Simulation summary

| Crystal | Symmetry | System | Method | Remark | Result |
|---|---|---|---|---|---|
| the gas-phase dissociation GaFBr2⁻ → GaFBr + Br⁻ | - | - | ωB97M-V//ωB97X-D3(BJ) | not checked against measurements | energy of dissociation at 0 K 2.16 eV |
| amorphous Si3N4 with 4.3 NH2 and 4.3 NH per nm² | - | etch step (*N)3Si(NH2) + HF(g) + H2O(g) → (*N)3SiF + H2O(g) + NH3(g) (HF replacing NH2, with H2O as the proton's relay), at the Si that starts bonded to N at 1.73, N at 1.73, N at 1.79 and N at 1.79 Å, whose 1.73 Å bond breaks, 1.16 nm² cell | HSE06-D3(BJ)//r²SCAN+rVV10 | its edge-sharing tetrahedra may be unusually reactive; one patch of a glass that a learned potential made; one site of one small amorphous model; the surface is metastable, as it has a lower form | computed electronic band gap of the thin slab model at the end of the step, including surface states, with any evolved gas removed 4.56 eV; vacuum-referenced energy of the slab's highest occupied state after reaction and desorption of any volatile product -5.56 eV; vacuum-referenced energy of the slab's lowest unoccupied state after reaction and desorption of any volatile product -1.00 eV |
| amorphous SiO2 with 4.1 OH per nm² | - | HfCl4 adsorbed on a full inhibitor layer of butyl(dimethylamino)dimethylsilane (bound by SiMe2(nBu)(NMe2) + H* → SiC6H15* + C2H7N; 2.1 per nm²), 1.45 nm² cell, gas at 10 Pa | transition-state theory on optB88-vdW//r²SCAN+rVV10 | not checked against measurements; one patch of a glass that a learned potential made; the slab has a lower form; with estimated vibrations | log10 of the equilibrium site occupancy (fraction of sites) by the intact molecule at 250 °C, neglecting reactions -4.6 |
| diamond (carbon) | - | carbon self-interstitial, charge -1, spin 1/2, about C2v symmetry, nucleus: C with 4 C at 1.56 to 1.58 Å, 2.56 Å from the atom with the most spin, mean of 2 alike | PBEsol on HSE06 geometries | - | ¹³C isotropic hyperfine parameter a_iso 9.07 MHz; anisotropic ¹³C HFC A_aniso (A∥ = A_iso + 2A_aniso) 0.83 MHz; integrated spin magnetization in the atom's Voronoi volume 0.008 electrons |
| Nb (niobium) | #229 | edge dislocation with a ⟨100⟩ Burgers vector, ⟨100⟩(011) slip system, dislocation line along ⟨011⟩, dipole array with a core–core distance of 21 Å | RPBE on PBEsol geometries | not checked against measurements | dislocation energy per unit length, including core and elastic contributions 1.143 eV/Å |
| amorphous HfO2 with 6.7 OH/nm² | - | reaction tBuCOOH → O2CtBu* + H* (by O-H scission; tBuCOOH = pivalic acid), 1.19 nm² supercell, gas pressure 10 Pa | transition-state theory on optB88-vdW//r²SCAN+rVV10 | r2SCAN+rVV10 missed its lab check on sticking probabilities; a lower path may exist; an unconfirmed saddle; one patch of a glass that a learned potential made; other bonds change too; the product can fall back, so it assumes a further step that takes 1 s; with estimated vibrations | lg(r_net / s⁻¹) per site, competing pathways excluded, T = 150 °C 0.9; lg(r_net / s⁻¹) per site, competing pathways excluded, T = 250 °C 0.6; lg(r_net / s⁻¹) per site, competing pathways excluded, T = 350 °C -1.1; lg(r_net / s⁻¹) per site, competing pathways excluded, T = 450 °C -2.9 |
| V_O near the a-Al2O3/a-In3GaZn2O8 interface | - | d = 6.8 Å from interface 1 into a-In3GaZn2O8, first shell 1 Ga / 1 In / 2 Zn, EF = EV (a-In3GaZn2O8), μ ref. O2 molecule | HSE | one site in one model; includes a wider rearrangement of the stack; not converged with the cell's size; an unsure charge correction; a lower structure may be missing; not checked against measurements | ΔHf (q = +2) -1.55 eV |
| CoSi2 (cobalt disilicide) | #225 | tungsten incorporated on the silicon sublattice, element-rich limits at μi = μi(pure element) or where a vacancy formation energy reaches zero, other compounds neglected | optB86b-vdW on r²SCAN geometries | not checked against measurements | E_sol(W), Co-rich, μ_W = E_bulk(W) 0.25 eV; E_sol(W), Si-rich, μ_W = E_bulk(W) 0.93 eV |
| In adatom on a free-standing 1T-PtSe2 monolayer containing a single top-layer Se vacancy | - | - | r²SCAN+rVV10 | not checked against measurements; may not be converged; the highest hop lies on one face, not in the crossing | Ea for penetration of the sheet from above, from the landing site 1.54 eV; bottom-to-top penetration barrier (Eb) from the as-landed adsorbed state 0.87 eV; trans-sheet penetration energy barrier measured from the deepest adsorption or binding site 1.66 eV |
| single Sc atom on suspended graphene with a one-ring pore (six C atoms removed) and O substituted at its 6 rim sites | - | at its adsorption site | r²SCAN+rVV10 | - | Bader charge of Sc 1.06 e; minimum Sc–O distance 2.40 Å |
| Al(N(CH3)2)2(acac) on Al/Ir-terminated IrAl(110) | - | acac: acetylacetonate | rev-vdW-DF2 | this method missed its lab check | adsorption energy ΔE_ads (exothermic negative) -2.65 eV; formation energy with Al(s), CH4(g), H2O(g), NH3(g) and H2(g) as reference species 4.15 eV |
| single Cu adatom on the Cu_0.75Ge_0.25 surface alloy on Cu(100) (alloyed in the top layer only) | - | - | GGA-PBEsol | the same calculation in r2SCAN+rVV10 missed its lab check on metal adatoms; the added element's arrangement is assumed | adatom adsorption energy, E_ads = E(slab+atom) − E(slab) − E(atom) -3.166 eV |
| gas-phase dissociative electron attachment e⁻ + MoCpF2 → MoF2 + Cp⁻ | - | - | ωB97M-V//ωB97X-D3(BJ) | not checked against measurements; a ground state's spin is unsure | minimum energy thermochemically required for the reaction at 0 K 1.79 eV |
| Si–O bond scission in aqueous Si(OH)2F-OSi(OH)3, a molecular model of SiO2, by H2O with the aid of H3PO4 | - | extra explicit waters: 3, etchant: 1 M, mechanism: associative | ωB97M-V/SMD//B3LYP-D4 | this method missed its lab check | electronic energy of the pre-reaction complex with respect to the separated reactants -63.6 kJ mol⁻¹; electronic energy change from the separated reactants to the first transition state (forming the Si-O bond) -39.4 kJ mol⁻¹; electronic energy change from the separated reactants to the first intermediate (adduct) -51.3 kJ mol⁻¹; electronic energy of the second transition state (2 hydrogen transfers) with respect to the isolated reactants -10.2 kJ mol⁻¹; ΔEel(separated reactants → adduct IM2) -35.0 kJ mol⁻¹; electronic energy of the third transition state (Si–O bond breaking) with respect to the separated reactants -32.6 kJ mol⁻¹ |
| SiO2 on (110) silicon | - | Si atom (bonded to 4 Si at 2.36 to 2.52 Å; 3.5 Å from the defect's centre; 8.5 Å into the Si from the interface) at a Si vacancy (charge 0; 6.7 Å into the Si from the interface) in a stack | HSE06 ΔSCF | atoms' shifts narrowly missed their lab check; one small model of the interface; the frozen core made Si's shifts 12% too large in test molecules | Si 2p CLS vs. the average BE inside defect-free Si 0.17 eV |
| RhAl (rhodium aluminide) | #221 | (210) surface, outer planes as cut: Al/Rh/Al/Rh at depths of 0.0/0.7/1.3/2.0 Å | rev-vdW-DF2 | not checked against measurements | E_vac − EF 4.30 eV |
| BC* → B* + C* on the Ru(10-15) surface | - | - | r²SCAN+rVV10//rev-vdW-DF2 | not checked against measurements | reaction energy at infinite separation of the adsorbed species -0.20 eV |
| 4H-SiC(0001), with one OH on each top Si atom | - | aniline adsorbed, 0.98 nm² cell | HSE06-D3(BJ)//r²SCAN+rVV10 | not checked against measurements; on the hexagonally stacked one of this polytype's two terraces | non-dissociative adsorption energy (negative if bound) -0.64 eV |
| W (tungsten) | #229 | suspended 0.94 nm diameter [111]-oriented nanowire, longitudinal transport at 300 K, 12 atoms per period, from projections onto atom-centered spheres | r²SCAN | - | ballistic conductance projected onto the under-coordinated atoms, normalised to the total 91.0 % |
| zinc blende GaN with Mg on 25% of the cation sites and Zr on 25% of the cation sites | - | stress-free, one quasi-random Ga24Mg12Zr12N48 cell | GGA-PBEsol | not checked against measurements | energy referenced to the wurtzite polymorph 60.4 meV per formula unit |
| wz-AlN with a cation-site Cr concentration of 16.7% | - | zero stress, one Al40Cr8N48 special quasirandom structure (SQS) | r²SCAN+rVV10 | the gap is narrow, which makes responses unsure | basal-plane static dielectric constant at fixed strain 11.63; static dielectric tensor component ε33 at fixed strain 13.22 |
| Fe-doped antipolar orthorhombic Pbca ZrO2 with 12.5% Fe on the cation sites and 3.12% charge-compensating O vacancies on the O sites | - | zero stress, one Zr28Fe4O62 special quasirandom structure (SQS) | HSE06 on r²SCAN+rVV10 geometries | not checked against measurements | E_HOMO − E_HOMO(polar Pca2_1 phase), anion-aligned -0.13 eV; ΔEC relative to the polar Pca21 phase (aligned at the anions) 0.04 eV |
| Co(CO)(NO)* → Co(NO)* + CO* on Co/Si-terminated CoSi(100) | - | - | harmonic transition-state theory on RPBE//rev-vdW-DF2 | - | decadic logarithm of the forward rate coefficient in s⁻¹ at 200 °C 10.2; decadic logarithm of the forward rate coefficient in s⁻¹ at 300 °C 10.8; decadic logarithm of the forward rate coefficient in s⁻¹ at 400 °C 11.2; log10 of the site-normalized backward rate constant in s⁻¹ at unit coverages, 300 °C 11.5 |
| the aqueous cleavage of the Si-O bond of Si(OSiH3)F2-OSiH3 (a cluster model of SiO2) by water (helped by NH4⁺) | - | 3 further explicit waters, etchant at 1 mol/L, associative path | r²SCAN-D4/SMD//B3LYP-D4 | this method missed its lab check; the change with temperature is unreliable | log10 of the Eyring rate constant per bond (s⁻¹) at 80 °C and 1 M etchant 3.4 |
| O-deficient site (V_O) with added S close to the a-Al2O3/a-InGaZnO4 interface | - | depth in a-InGaZnO4 = 0.7 Å, relative to interface 2 | r²SCAN | one site in one model; a metastable level in HSE06; the glass itself may hold the carrier; the same calculation in HSE06 missed its lab check | thermodynamic charge-state transition energy (+1/0) measured from the valence band top of amorphous InGaZnO4 0.29 eV |
| B-substituted 4H-SiC (P63mc, dopant concentration 7.6×10²⁰ cm⁻³, 1.56% of Si positions) | - | charge-neutral periodic doping, hexagonal site bonded to 4 carbon atoms, cell fixed to the undoped r2SCAN lattice, dopant site symmetry 3m, no spin-orbit interaction | LAK on r²SCAN geometries | the same calculation in HSE06 missed its lab check; another form is close in energy, and other methods may prefer it | plasma effective mass of holes (undoped host, rigid bands, same carrier density) 1.09 m_e; unscreened Drude plasma frequency of the pure host with equivalent rigid-band hole doping 0.978 eV |
| BPSG with an atomic ratio B:P:Si = 3:2:14 (modeled as Si28B6P4O75) | - | reaction P=O + H2O → P(OH)-OH of one molecule with one P=O bond, for one 1.45 Å P=O bond chosen for a low-energy transition state, attacked P bonded to 4 O, double-bonded O to 1 P | transition-state theory on r²SCAN+rVV10 | not checked against measurements; the glass is a bond-switching model; other bonds change too; may be several orders of magnitude too high; the highest of 2 saddles; includes the molecule's move from another atom, where it may react more easily; rough, as the saddle's unstable mode wasn't resolved; a higher saddle may lie on the way; no tunnelling or back reaction | log10 of the first-order rate constant in s⁻¹ at 25 °C for a molecule adjacent to the bond 1.5 |
| elementary step AlH(CH3)2* → Al(CH3)2* + H* at the Al/Co-terminated (110) surface of CoAl | - | - | RPBE//rev-vdW-DF2 | it probably has a faster way to split | forward activation barrier from the adsorbed reactant 0.02 eV; ETS − E(gas-phase reactant) -1.80 eV |
| third transition state in the aqueous cleavage of the Si-O bond of Si(OCH2CH3)3-OCH2CH3 by water | - | 3 further explicit waters, in pure water, associative path; at this point: Si-O breaks and 2 H transfers | B3LYP-D4/C-PCM | - | d(Si–O) for the bond to the leaving group 1.807 Å; abs(ν_imag) 748 1/cm |
| SiI3N(C(CH3)(NCH(CH3)2))(CH(CH3)2) on Si-terminated NiSi2(111) | - | - | rev-vdW-DF2 | a lower, chelated state may have been missed | change in zero-point energy upon adsorption -0.02 eV; adsorbate net charge from Bader charge analysis 0.00 e; change in work function due to adsorption of one adsorbate per 1.54 nm² -0.15 eV; largest harmonic frequency of the adsorbed species 3058 1/cm |
| amorphous InGaZnO4 with 6.9 OH/nm² | - | tricarbonyl(trimethylenemethane)ruthenium adsorbed, 1.16 nm² supercell, gas pressure 10 Pa | transition-state theory on HSE06-D3(BJ)//r²SCAN+rVV10 | not checked against measurements; one patch of a glass that a learned potential made; the slab has a lower form | log10 of the equilibrium site occupancy (fraction of sites) by the intact molecule at 250 °C, neglecting reactions -5.5 |
| the gas-phase dissociative electron attachment e⁻ + TaF2Cl2 → TaFCl2⁻ + F | - | - | CCSD(T)//ωB97X-D3(BJ) | not checked against measurements | minimum energy thermochemically required for the reaction at 0 K 4.52 eV |